According to DD-PBE0, a-Ga$_2$O$_3$:O_i (remark: a learned potential made the glass; not checked against measurements, and a related check on crystals missed) has a standard deviation over sites of the transition level (0/-2) of 0.21 eV and a standard deviation over sites of the transition level above valence band (0/-2) of 0.26 eV. According to TASK, near-interface C_O in a-SiO$_2$/a-InGaZnO$_4$ (model 2) (within non-crystalline InGaZnO$_4$, 6.6 Å from interface no. 1) (remark: one site in one model; shallow levels aren't counted; includes a wider rearrangement of the stack) has a stable charge with the Fermi level at the VBM of amorphous InGaZnO4 of 4 e and a stable charge with the Fermi level at the CBM of amorphous InGaZnO4 of -2 e. At the r2SCAN+rVV10 level, SiMe3F adsorbed on bare Ru(0001) (coverage 0.99 per nm², reacted: split into SiC2H6F (on Ru) and CH3 (on Ru), 1 Si-C bond opened) (remark: this method missed its lab check; other products may be lower) shows a reactive adsorption energy from the gas (negative if exothermic) of -1.03 eV. According to PBE0-D3(BJ), gaseous TaH5 has a shortest Ta-H distance (centre to ligand) of 1.743 Å, a longest Ta-H distance (centre to ligand) of 1.780 Å, an intrinsic atomic orbital charge on the central Ta of 1.16 e and a Bader charge on the central Ta of 2.18 e. At the r2SCAN+rVV10 level, one neon atom on suspended defect-free monolayer 1H-MoS$_2$ (at the TS for diffusion through the layer) shows a net spin moment of 0.00 μB. At the TASK level, a C dangling bond back-bonded to three Si atoms near the interface of SiO$_2$ on the polar faces of 4H-SiC (model 3) (depth 1.0 Å in the 4H-SiC, SiO$_2$ on C-face (000$\bar{1}$), interface 2) (remark: one site in one model; one charge is only metastable; the same calculation in HSE06 failed its lab check) shows a transition level above valence band of 4H-SiC (+1/0) of -0.35 eV. At the r2SCAN+rVV10 level, an inhibitor layer of chlorotrimethylsilane (bound by SiMe3Cl + H* → SiC3H9* + HCl) on a-Al$_2$O$_3$ (7.2 OH/nm²) (in-plane cell area 1.11 nm²) (remark: this method missed its lab check on layers' densities and losses; one patch of a glass that a learned potential made; the slab has a lower form) shows a saturation coverage (until sites run out or further molecules gain over 0.5 eV less than the first) of 2.7 molecules per nm². At the ωB97M-V//ωB97X-D3(BJ) level, the gas-phase dissociation AlH(NEtMe)⁺ → AlH + NEtMe⁺ (rearranged) (remark: not checked against measurements) shows a dissociation energy at 0 K of 1.38 eV.